First-principles data

compound  case  method  remark  coadsorption energy E_coads of both reactant molecules (negative = bound) [eV]  energy of reaction for infinitely separated reactants and products [eV]
hydroxylated α-cristobalite SiO2(101) (4.9 OH/nm², single silanols)  etch step (*O)3Si(OCH3) + HF(g) + H2O(g) → (*O)2SiF(OCH3) + *OH + H2O(g) (HF breaking the Si-O back bond, with H2O as the proton's relay), cell area 1.63 nm²  HSE06-D3(BJ)//r²SCAN+rVV10 with a CCSD(T) cluster correction  not checked against measurements  -1.26  0.40